When Re on Ru's site in RuAl (Pm-3m) is calculated with RPBE (remark: it's magnetic in only some functionals), the local magnetic moment of the Re defect atom along the cell's is 0.00 μB.

When Y$_{3}$WB$_{7}$ (Cmcm) (r2SCAN structure, axes a < c < b) is calculated with LAK + Boltzmann transport with a constant mean free path (remark: the same calculation in r2SCAN missed its lab check), the apparent carrier density from the size of the mean Hall coefficient at 295 K is 0.175 ×10²² cm⁻³ and the Hall mobility at 295 K per nm of mean free path is 4.93 cm²/(V s).

When tetrakis(ethylmethylamido)hafnium adsorbed on a full inhibitor layer of (dimethylamino)trimethylsilane (bound by SiMe3(NMe2) → SiC5H14N* + ½ H2; 1.9 per nm²), less one molecule per cell, on pristine Ru(0001) (1.57 nm² cell) is calculated with transition-state theory on r²SCAN+rVV10 (remark: not checked against measurements; the inhibitors move aside, over an unknown barrier; with estimated vibrations), the Arrhenius activation energy of molecular desorption (250 °C) is 2.94 eV, the log10 of the prefactor of molecular desorption in s⁻¹ (250 °C) is 23.8, the log10 of the rate constant of molecular desorption in s⁻¹ (150 °C) is -11.2, the log10 of the rate constant of molecular desorption in s⁻¹ (250 °C) is -4.5 and the log10 of the rate constant of molecular desorption in s⁻¹ (350 °C) is 0.0.

When a two-atom system of uncharged Mn and Ru in free space (lowest electronic state found, relative to the separate atoms) is calculated with scalar-relativistic LDA (remark: not checked against measurements), the interaction energy (0.6 Å apart) is 977.6 eV, the interaction energy (0.7 Å apart) is 526.6 eV, the interaction energy (0.8 Å apart) is 292.1 eV, the interaction energy (0.9 Å apart) is 167.1 eV, the interaction energy (1 Å apart) is 96.52 eV and the interaction energy (1.1 Å apart) is 54.80 eV.

We ran HSE06 on B interstitial impurity inside a free-standing trigonal-prismatic (2H) WSe$_{2}$ monolayer (remark: the same atoms are lower as another defect; such values missed their lab check) and found that its transition level above valence band (+1/0) is 0.69 eV, its transition level below conduction band (+1/0) is 1.39 eV, its transition level relative to the vacuum level (+1/0) is -4.78 eV, its transition level above valence band (0/-1) is 1.26 eV, its transition level below conduction band (0/-1) is 0.81 eV and its transition level relative to the vacuum level (0/-1) is -4.21 eV.

When Ni substituting for W at the Σ7 (321)[-111] symmetric tilt grain boundary in bcc W (one Ni atom per 0.38 nm² of boundary, pulled along its normal at 0 K with the lateral lattice held, 60-site bicrystal 5.5 Å across at its narrowest with boundaries 13 Å apart) is calculated with RPBE (remark: not checked against measurements; usually a few % past an instability), the ideal tensile strength (the highest normal stress) is 29.2 GPa.

When the bond scission of adsorbed SiH$_{3}$OH that gives SiH$_{3}$* and OH* on the Si-terminated (110) surface of Mo$_{5}$Si$_{3}$ is calculated with optB88-vdW//rev-vdW-DF2 (remark: not checked against measurements), the reaction energy (each species adsorbed separately) is -0.39 eV.

When gaseous LuI3⁻ (doublet, anion of: lutetium triiodide) is calculated with ωB97X-D3(BJ), the harmonic wavenumber (mode 1 of 6 in ascending order) is 29 cm-1, the harmonic wavenumber (mode 2 of 6 in ascending order) is 30 cm-1, the harmonic wavenumber (mode 3 of 6 in ascending order) is 32 cm-1, the harmonic wavenumber (mode 4 of 6 in ascending order) is 142 cm-1, the harmonic wavenumber (mode 5 of 6 in ascending order) is 180 cm-1 and the harmonic wavenumber (mode 6 of 6 in ascending order) is 180 cm-1.

When CH$_{2}$CC on the Al/Co-terminated (110) surface of CoAl is calculated with optB88-vdW//rev-vdW-DF2 (remark: the same calculation in rev-vdW-DF2 missed its lab check), the formation energy (against CH4(g) and H2(g)) is 3.65 eV.

When adsorbed AlCl on the (110) surface of molybdenum (1.12 nm² cell) is calculated with RPBE//rev-vdW-DF2 (remark: not checked against measurements; at best metastable in rev-vdW-DF2; lies above a mixture of thinner and denser layers in rev-vdW-DF2), the mean adsorption energy per adsorbate (negative if bound) (5.3 per nm²) is -2.43 eV.

We ran r2SCAN on a Zn atom (bonded to 4 O; 2.67 Å from the defect) at interstitial H (charge -1; as a hydroxyl; nearest metals In at 2.6 Å, Zn at 2.7 Å, In at 2.7 Å, In at 2.7 Å and In at 2.8 Å) in amorphous multicomponent oxide with In, Ga and Zn cations in a mole ratio of 2:1:2 (remark: such values missed their lab check; a learned potential made the glass; it may ionize in a larger cell; metals trap two of the electrons, and in HSE06 such forms are almost never as stable as charge +1; includes a lasting rearrangement of the glass) and found that its quadrupole coupling C_Q of ⁶⁷Zn is -27.6 MHz and its field-gradient asymmetry η is 0.67.

When a Zn atom (bonded to 4 O; 3.43 Å from the defect) at an O vacancy holding two H (charge 0; as two H on metals; the missing O was bonded to 2 Ga and 1 Zn; nearest metals Ga at 1.7 Å, Ga at 1.9 Å, Zn at 3.4 Å, In at 3.9 Å and Ga at 4.1 Å) in low-density a-InGaZnO$_{4}$ (ρ = 5.24 g/cm³) is calculated with r2SCAN (remark: such values missed their lab check; a learned potential made the glass), the quadrupole coupling C_Q of ⁶⁷Zn is 28.3 MHz and the field-gradient asymmetry η is 0.58.

When a surface Al atom (bonded to 3 O, and to F of the adsorbate; 0.7 Å above the adsorbate-free surface's top heavy atom; one of 2 alike) beside reacted MoF6 (split into F4Mo (on Al and O) and 2 × F (on Al)) on Al$_{2}$O$_{3}$(0001) (α phase, clean surface) (coverage 0.73 per nm²) is calculated with r²SCAN on r²SCAN+rVV10 geometries (remark: other products may be lower), the Bader charge of Al (ground state) is 2.49 e, the Bader charge of Al (with the core hole, counting its charge) is 2.98 e and the range of the initial-state Al 2p3/2 shifts over the like atoms (highest less lowest) is 0.36 eV.

We ran LAK on r²SCAN geometries on a Ga atom (bonded to 6 O; 3.79 Å from the defect) at interstitial H (charge +1; as a hydroxyl; nearest metals Zn at 2.2 Å, Ga at 2.4 Å, Zn at 2.4 Å, In at 2.6 Å and In at 2.8 Å) in amorphous multicomponent oxide with In, Ga and Zn cations in a mole ratio of 2:1:1 (remark: such values missed their lab check; a learned potential made the glass) and found that its quadrupole coupling C_Q of ⁷¹Ga is 9.1 MHz.

When an O monovacancy (V$_{O}$) in hafnon (hafnium(IV) silicate) (charge -3, spin 1/2, about Cs symmetry, nucleus: Hf with 6 O at 2.20 to 2.74 Å, 1 Si at 2.53 Å and 1 Hf at 3.06 Å, with the most spin) is calculated with HSE06 (remark: hardly checked against measurements for such a metal; the state is in doubt; the orbital term is left out, and may be large; the isotropic part lacks core polarization), the isotropic ¹⁷⁷Hf hyperfine coupling a is -38.5 MHz and the axial ¹⁷⁷Hf hyperfine coupling b (A∥ = a + 2b) is 10.4 MHz.

We ran LDA on (Sc, V)-codoped t-ZrO$_{2}$ (P42/nmc) with dopants on 3.12% and 3.12% of cation sites, respectively (stress-free, one quasi-random Zr30ScVO64 cell) (remark: not checked against measurements) and found that its computed band gap (counting any defect levels) is 2.61 eV.

When a Si atom (in SiH2; bonded to 2 H, and to O and Si of the surface) of reacted SiH2 (turned into H3OSi (with OH from the slab, on Si)) on α-cristobalite SiO$_{2}$(101) with 4.9 Q³ silanols/nm² (coverage 0.61 per nm²) is calculated with r²SCAN on r²SCAN+rVV10 geometries (remark: other products may be lower), the Bader charge of Si (ground state) is 2.34 e, the Bader charge of Si (with the core hole, counting its charge) is 1.29 e and the adsorbate's gain of Bader electrons with the core hole (which overstates the charge transfer) is 1.19.

We ran r2SCAN on nickel at the Σ3 (111)[1-10] symmetric tilt grain boundary in fcc copper (one solute atom per 0.66 nm²) (remark: not checked against measurements) and found that its free-surface segregation energy from a substitutional site in bulk Cu (negative if bound) (solute at its most stable site on either fracture surface) is 0.03 eV.

We ran scalar-relativistic CCSD(T) on an isolated pair of neutral Ne and Hf atoms (lowest electronic state found, relative to the separate atoms) (remark: not checked against measurements; lacks spin-orbit coupling, which matters here) and found that its interaction energy (2.8 Å apart) is 0.200 eV, its interaction energy (3 Å apart) is 0.123 eV and its interaction energy (3.25 Å apart) is 0.063 eV.

We ran RPBE//r²SCAN+rVV10 on the etch step (*Ge)(*GeH)(*Si)SiF + HF(g) + H2O(g) → (*GeH)(*Si)SiF2 + *GeH + H2O(g) (HF breaking the Si-Ge back bond, with H2O as the proton's relay) on dimerized Si$_{0.5}$Ge$_{0.5}$(100)-(2×1) with all dimer atoms singly capped by hydrogen (at the Si that starts bonded to F at 1.61, Si at 2.36, Ge at 2.39 and Ge at 2.46 Å, whose 2.39 Å bond breaks, 1.22 nm² cell) (remark: not checked against measurements; one random arrangement of the alloy) and found that its co-adsorption energy of both molecules before reaction (negative if bound) is -0.26 eV, its reaction energy (from the separated reactants to the separated products) is -0.17 eV, its reaction energy (from the separated reactants to the adsorbed products, before desorption) is -0.10 eV and its desorption energy of the gaseous product is -0.07 eV.

We ran CCSD(T)//ωB97X-D3(BJ) on the electron-impact fragmentation of C$_{2}$H$_{5}$Cl gas into the cation CH$_{3}$CHCl⁺ and the atomic anion H⁻ (parent molecule: chloroethane) (remark: not checked against measurements) and found that its thermochemical threshold energy at 0 K is 11.26 eV.

When the reactant complex of the gas-phase ligand exchange Mo(CH2CHCH2)Cp(CO)2 + Zn(C2H5)2 → Mo(C2H5)Cp(CO)2 + Zn(CH2CHCH2)(C2H5) (singlet) is calculated with r²SCAN-D4//ωB97X-D3(BJ) (remark: not checked against measurements), the enthalpy at 298 K relative to the separated reactants is 20.1 kJ/mol.

When the gas-phase reaction GeH3(OMe) → GeH2 + MeOH is calculated with r²SCAN-D4//PBE0-D3(BJ) (remark: not checked against measurements), the activation enthalpy at 298 K (one step) is 214.1 kJ/mol.

When the gas-phase dissociative ionization e⁻ + Zr(NEtMe)2 → Zr(NEtMe) + NEtMe⁺ (rearranged) + 2 e⁻ is calculated with PBE0-D3(BJ)//ωB97X-D3(BJ) (remark: not checked against measurements; a ground state's spin is unsure), the thermochemical threshold energy at 0 K is 9.15 eV.

We ran r2SCAN on an interstitial N atom (N$_{i}$) in ditantalum silicide (I4/mcm) (remark: not checked against measurements) and found that its formation energy relative to that of N's most stable site (extreme Ta-rich limit, where a native defect costs no energy) is 0.50 eV, its formation energy relative to that of N's most stable site (extreme Si-rich limit, where a native defect costs no energy) is 0.00 eV and its formation energy relative to that of N's most stable site (chemical potentials midway between their two extremes) is 0.00 eV.

We ran PBE0-D3(BJ)//ωB97X-D3(BJ) on electron-impact cracking of XeF$_{3}$ gas to XeF$_{2}$⁺ + F + 2e⁻ (remark: not checked against measurements) and found that its thermochemical threshold energy at 0 K is 12.48 eV.

When La-doped wurtzite GaN with La on 8.33% of cation sites ((0001) film at +2% biaxial strain, one quasi-random Ga44La4N48 cell) is calculated with LDA (remark: not checked against measurements), the longitudinal sound speed along c at open circuit is 7.26 km/s.

When the dissociation of adsorbed BN into adsorbed B and N on Si-terminated tetragonal WSi$_{2}$(112) is calculated with harmonic transition-state theory on r²SCAN+rVV10//rev-vdW-DF2 (remark: the same calculation in rev-vdW-DF2 missed its lab check on barriers; an adsorbed atom has sunk below the surface; the surface itself rearranges), the log10 of the backward rate constant in s⁻¹ (300 °C, per site at unit coverages) is 0.3.

When Mg$_{3}$Ru$_{2}$ (P4$_{1}$32) (r2SCAN structure) is calculated with HSE06, the mean Fermi velocity is 3.45 ×10⁵ m/s.

When cleavage of fluorine from surface-bound TaF$_{2}$, with TaF and F both staying adsorbed, on Al$_{3}$Ta(110) terminated by aluminum is calculated with rev-vdW-DF2 (remark: this method puts whole depositions too far uphill), the reaction energy (each species adsorbed separately) is 0.22 eV.

We ran r²SCAN-D4//ωB97X-D3(BJ) on dissociative electron ionisation of an isolated PCl$_{3}$ molecule giving neutral PCl$_{2}$, Cl⁺ and 2 outgoing electrons (remark: not checked against measurements) and found that its thermochemical threshold energy at 0 K is 16.26 eV.

When the gas-phase dissociation HfCl2(OMe)2 → HfCl(OMe)2 + Cl is calculated with r²SCAN-D4//ωB97X-D3(BJ) (remark: not checked against measurements), the bond dissociation energy at 0 K is 5.32 eV.